DFT results

| crystal | method | remark | result |
|---|---|---|---|
| L12-ordered CuAu₃(111)/trigonal HfS₂(0001) | r²SCAN+rVV10 with HSE06 band edges | this method failed a lab check: a barrier's change between two metals on one substrate | n-type SBH 0.250 eV; p-type SBH 1.60 eV |
| Mo₀.₅W₀.₅Se₂/PbI₂ vdW heterojunction | r²SCAN+rVV10 | - | binding energy E_b 11.9 meV Å⁻²; separation between the two sheets 3.63 Å; interface dipole Δ 0.0564 eV |
| HfS₂/SnS vdW heterojunction | HSE06 with r²SCAN's spin-orbit shift | - | calculated band gap of SnS 2.13 eV; calculated band gap of HfS₂ 2.01 eV |
| R-3c AlF3(01-12) on P63mc GaN(10-10) | r²SCAN+rVV10 with HSE06 band edges | - | E_v(AlF₃) - E_v(GaN) -5.28 eV; E_c(AlF₃) - E_c(GaN) 2.27 eV |
| cubic NaCl(100)/orthorhombic Ba₅Sb₄(100) interface | r²SCAN+rVV10 | - | ideal work of separation (W_sep) 0.356 J m-2; minimum distance across the interface d_min 3.15 Å; interface dipole Δ -1.47 eV |
| I4/mmm In(101) on P63/mmc Co(0001), fit 4 | r²SCAN+rVV10 | - | ideal work of separation (W_sep) 2.26 J m-2; minimum distance across the interface d_min 2.56 Å; work function of In minus that of Co -1.09 eV |
| trigonal SrMg₂Sb₂(0001)/PbFCl-type LaSF(101) interface, coincidence cell 3 | r²SCAN+rVV10 | - | ideal work of separation (W_sep) 0.720 J m-2; minimum distance across the interface d_min 2.03 Å; interface dipole Δ -0.353 eV |
| hexagonal CaAgAs(101̄0)/cubic BaSnO₃(100) interface | r²SCAN+rVV10 | - | ideal work of separation (W_sep) 2.17 J m-2; minimum distance across the interface d_min 2.30 Å; interface dipole Δ -1.13 eV |